First-principles data

| formula | space group | system | theory | remark | result |
|---|---|---|---|---|---|
| NiPt(10-10) slab | R-3m | 5.5-Å-thick slab | GGA-PBE | - | electronic density of states near the Fermi level (within about 0.2 eV) 1.608 states/eV per atom; spin polarization P close to the Fermi level -61.22 %; largest on-site spin moment 0.914 μB |
| Mg2AsI(11-20) slab | R3m | 8.8-Å-thick slab | LAK | - | ionisation energy 5.3 eV |
| BiVN2F2(010) slab | Cmmm | 15.1-Å-thick slab | DFT-LDA | - | magnetization M 0.1 Bohr magnetons per atom |
| HfTe5 | Cmcm | sheet, 2 layers | HSE | doubtful: the step to a band edge, which was taken from another method's bands, may not hold here | ionisation energy 4.4 eV |
| Ti2NO | R-3m | - | GGA-PBE | doubtful: it includes the strain energy of another functional's geometry | heat of formation -2.1 eV per atom |
| SnGeSSe | R3m | - | PET-OMAD-S (machine-learned potential) | without LO-TO splitting | highest Γ-point phonon frequency 219 cm⁻¹ |
| LiBGeO4(100) slab | I-4 | 11.4-Å-thick slab | HSE06@PBE | - | ionisation energy 8.6 eV |
| CdZnSeTe(11-20) slab | P3m1 | 4.3-Å-thick slab | GGA-PBE | - | ionisation energy 5.7 eV |
| GaAlP2 | - | film with its surfaces parallel to the (11-20) planes, slab thickness ca. 8 Å, Miller indices {110} in the underlying cubic lattice, As substitution at the outermost P positions | HSE06@PBE | - | calculated lowest direct bandgap 2.224 eV |
| Ti4Co7Ge6 | Im-3m | Co_Ge^0 center, 34-atom supercell | GGA-PBE | - | mean outward NN displacement Δr around the defect -0.004 angstrom; maximum atomic displacement in the host lattice 0.258 angstrom |
| HfPtBi(110) slab | I4mm | 4.8-Å-thick slab | GGA-PBE | doubtful | electronic density of states near the Fermi level (within about 0.2 eV) 0.660 states/eV per atom |
| TaWGe2Si2(100) slab | C2/m | 16.4-Å-thick slab | GGA-PBE | - | ⟨dNN⟩ 2.654 angstrom; film thickness measured between the outermost atomic centers 15.11 angstrom; minimum distance between any two atoms 2.547 angstrom |